formula, case, functional, remark, result
porous low-k organosilicate glass (SiCOH) with two methyl groups per three Si atoms (simulated as Si27C18O45H54), "reaction Si-CH3 + CH3OH → Si-OCH3 + CH4 of one molecule with one Si-CH3 bond, 3-bond average, typical sites", r2SCAN+rVV10, this method missed its lab check on reaction energies; the glass is a bond-switching model, "ΔE_rxn (vs. free molecule + empty glass, by-product removed to the gas phase, negative = favourable) -1.23 eV"
amorphous GeSe, "reaction Ge-Ge + NH3 → Ge-NH2 + H-Ge of one molecule with one Ge-Ge bond, at one 2.6 Å bond picked as typical, with the attacked Ge bonded to 3 Se and 1 Ge, and the leaving Ge to 2 Se and 1 Ge at angles of 94° and 103° to the bond", r2SCAN on r2SCAN+rVV10 geometries, the same calculation in r2SCAN+rVV10 missed its lab check on reaction energies; a learned potential made the glass; the attacked bond doesn't fully break, E(product) − E(empty glass) − E(free molecule) 1.82 eV
amorphous phase of InGaZnO4, "reaction Zn-O + HCl → Zn-Cl + H-O of one molecule with one Zn-O bond, at one 1.92 Å bond chosen for a low-lying TS, where the attacked Zn has 4 O neighbors and the leaving O has 2 Ga and 1 Zn, at 122° and 123° to the bond", r2SCAN+rVV10, this method missed its lab check on reaction energies; a learned potential made the glass; other bonds change too; the search is unsure in glasses with a metal; the molecule falls apart with no barrier; the attacked bond doesn't fully break; the energy may include a settling of the glass, E(product) − E(empty glass) − E(free molecule) -0.53 eV
hydrogen-passivated silicon (110) surface outside the reaction site, "reaction F* + H* → HF(g) (recombinative desorption) at two top atoms that face each other across a trough (Si-F and Si-H), periodic surface cell, 1.25 nm²", r2SCAN+rVV10, not checked against measurements, "energy of reaction to the separated products 3.31 eV; ΔE_rxn (adsorbed products, before desorption) 3.24 eV; desorption energy of the gas-phase product 0.07 eV"
HfF4(100), "ligand transfer F* + SiBr4 → Br* + SiFBr3, which hands Br to a top Hf atom (originally bonded to 6 F), 1.52 nm² cell", rev-vdW-DF2//r2SCAN+rVV10, not checked against measurements; the product has a lower form, "energy change of reaction, separated reactants to products after desorption 0.18 eV; desorption energy of the volatile product 0.59 eV"
the reaction Ni(C2H5)Cl* → Ni(C2H4)Cl* + H* on Ni(111), -, optB88-vdW//rev-vdW-DF2, this method puts whole depositions too far uphill, ΔE_rxn (species adsorbed separately) -0.33 eV
reaction Si3H8* → SiH3SiH2* + SiH3* on Co/Si-terminated CoSi(100) precovered with 4.3 PF3 per nm², cell cross-section 1.17 nm^2, optB88-vdW//rev-vdW-DF2, not checked against measurements, ΔE_rxn (species adsorbed separately) -0.32 eV
the reaction AlClF* → AlCl* + F* on Al-terminated Ni2Al3(10-11), -, r2SCAN+rVV10//rev-vdW-DF2, this method puts whole depositions too far uphill, ΔE_rxn (species adsorbed separately) -0.33 eV
reaction SiH4* + Cl* → SiH3* + HCl* on Ru/Si-terminated CsCl-type RuSi(110) precovered with 7.2 Cl per nm², cell cross-section 0.97 nm^2, optB88-vdW//rev-vdW-DF2, "not checked against measurements; the surface itself rearranges; the layer rearranges into a higher form than its reference, and a lower one may exist; an adsorbed state may be short-lived", ΔE_rxn (species adsorbed separately) 0.23 eV
GaN(0001) with every outermost Ga singly capped (NH2:NH3 = 3:1), "etch step *Ga + *NH2 + HF(g) + HF(g) → *Ga-F + HF(g) + NH3(g) (HF turning NH2 into NH3, with a second HF as the proton's relay), 1.05 nm^2 surface supercell", RPBE//r2SCAN+rVV10, not checked against measurements; the polar slab has an unscreened field, "energy change of reaction, separated reactants to products after desorption -1.54 eV; ΔE_rxn (separated reactants → separated products, most favourable site found) -1.54 eV; reaction energy from the separated reactants to the adsorbed products, before desorption 0.66 eV"
H-terminated Ge(111) (one H per surface Ge atom), "etch step (*Ge)GeBr3 + Br2(g) → *GeBr + GeBr4(g) (Br2 breaking the last Ge-Ge back bond), supercell cross-section 1.25 nm²", rev-vdW-DF2//r2SCAN+rVV10, not checked against measurements, ΣE(isolated products) − ΣE(isolated reactants) -1.44 eV
"H abstraction from adsorbed AlH2Cp, giving adsorbed AlHCp and adsorbed H, on Al/Ru-terminated RuAl(110)", -, optB88-vdW//rev-vdW-DF2, "this method puts whole depositions too far uphill; an adsorbate's ring lies on the surface, and has nearly left its metal", ΔE_rxn (species adsorbed separately) 0.10 eV
amorphous phase of TiO2, "reaction Ti-O + CH3OH → Ti-OCH3 + H-O of one molecule with one Ti-O bond, lowest-lying among such bonds considered", r2SCAN on r2SCAN+rVV10 geometries, the same calculation in r2SCAN+rVV10 missed its lab check on reaction energies; a learned potential made the glass; the search is unsure in glasses with a metal; the attacked bond doesn't fully break; includes a lasting rearrangement of the glass, E(product) − E(empty glass) − E(free molecule) 0.30 eV
"H elimination from adsorbed SiH3Cl to adsorbed SiH2Cl on Si-terminated RhSi(011) (MnP-type, lattice axes b < a < c) carrying 8.8 Cl/nm²", cell cross-section 1.58 nm^2, r2SCAN+rVV10//rev-vdW-DF2, "not checked against measurements; the layer rearranges into a higher form than its reference, and a lower one may exist; an adsorbed state may be short-lived", ΔE_rxn (species adsorbed separately) -0.96 eV
a-Si3N4 with 4.3 NH2/nm² and 4.3 NH/nm², "etch step (*N)SiF3 + HCl(g) → *NH + SiClF3(g) (HCl breaking the last Si-N back bond; once the site has reacted with 2 HF), Si site with initial Si-F bond lengths of 1.57, 1.58 and 1.59 Å and Si-N of 1.68 Å, cleavage of the 1.68 Å bond, 1.16 nm² surface cell", RPBE//r2SCAN+rVV10, "not checked against measurements; one patch of a glass that a learned potential made; one site of one small amorphous model; the reference surface relaxed to a lower form; the surface is metastable, as it has a lower form", reaction energy ΔE at the most favourable site found (isolated reactants to isolated products) -0.92 eV
reaction Ni(CH3C(O)CHC(CH2)O)(acac)* → Ni(acac)* + CH3C(O)CHC(CH2)O* on Al-terminated NiAl(100), acac: acetylacetonate, rev-vdW-DF2, this method puts whole depositions too far uphill, ΔE_rxn (species adsorbed separately) -1.13 eV